DFT results

Within r²SCAN shifted to the HSE06 gap, Ag3NbCl2F6 (space group C2/m) is found to have a refractive index at 589 nm (at 28° from c) of 1.73, a refractive index at 589 nm (along b) of 1.81 and a refractive index at 589 nm (at 30° from a) of 1.84.
Within r²SCAN+U shifted to the HSE06 gap, TaRhNiO6 (space group P42nm, no. 102) is found to have a refractive index at 589 nm (across c) of 2.55 and a refractive index at 589 nm (along c) of 3.14.
PtFeHf2Sb2 (space group I-42d, no. 122) was studied in r²SCAN shifted to the HSE06 gap, where its refractive index at 589 nm (across c) equals 5.36 and its refractive index at 589 nm (along c) equals 5.29.
Sr2O(OH)2 (space group P-3m1) was studied in r²SCAN+rVV10 shifted to the HSE06 gap, where its refractive index at 589 nm (across c) equals 1.68 and its refractive index at 589 nm (along c) equals 1.66.